Computed values

Q: What does r2SCAN+rVV10//rev-vdW-DF2 give for CO₂* → CO* + O* on Ru(101̄5) (remark: the same calculation in rev-vdW-DF2 missed its lab check)?
A: The activation barrier relative to the adsorbed reactant is 0.62 eV and the energy of the activated complex relative to the reactant in the gas phase is -0.86 eV.

Task: estimate the RPBE//rev-vdW-DF2 result for the reaction cyclo[CH2CH2CH2CHCH]* → cyclo[CH2CH2CHCHCH]* + H* on Si-terminated Mo3Si(110) (remark: the reactant is unbound in this method, so this means little).
Answer: activation barrier relative to the adsorbed reactant 0.88 eV

Q: What does optB88-vdW//rev-vdW-DF2 give for the reaction MoO2Cl* → MoO2* + Cl* on Si-terminated hexagonal MoSi2(10-11) (remark: the same calculation in rev-vdW-DF2 missed its lab check)?
A: The activation barrier relative to the adsorbed reactant is 0.61 eV.

Q: What does RPBE//rev-vdW-DF2 give for the reaction Al(iPr-amd)* → Al* + iPr-amd* on Al/Co-terminated CoAl(110) (iPr-amd: N,N'-diisopropylacetamidinate) (remark: the program warned about an electronic state; DFT didn't follow the whole path)?
A: The activation barrier relative to the adsorbed reactant is 2.94 eV.

Q: What does optB88-vdW//rev-vdW-DF2 give for the reaction chain-C6* → 2 CCC* on Rh(111) (chain-C6: a chain of bare carbon atoms) (remark: the same calculation in rev-vdW-DF2 missed its lab check; the surface itself rearranges)?
A: The activation barrier relative to the adsorbed reactant is 1.65 eV.

Task: estimate the optB88-vdW//rev-vdW-DF2 result for dissociation of adsorbed CH₃C(CH)O into adsorbed CH₃C(C)O and an adsorbed H atom on Si-terminated MnP-type RhSi(011) (axes b < a < c) (remark: the same calculation in rev-vdW-DF2 missed its lab check).
Answer: activation barrier relative to the adsorbed reactant 1.46 eV

Q: What does rev-vdW-DF2 give for the reaction CO2* → CO* + O* on Al/Ni-terminated NiAl(110) precovered with 8.5 CO per nm² (0.94 nm² cell) (remark: this method missed its lab check on clean surfaces' barriers; the surface itself rearranges)?
A: The activation barrier relative to the adsorbed reactant is 0.97 eV, the activation energy of the reverse reaction from the separately adsorbed products is 1.28 eV and the energy of the activated complex relative to the reactant in the gas phase is 0.77 eV.

Q: What does RPBE//rev-vdW-DF2 give for SiF₃* → SiF₂* + F* on W(110)?
A: The activation barrier relative to the adsorbed reactant is 0.60 eV.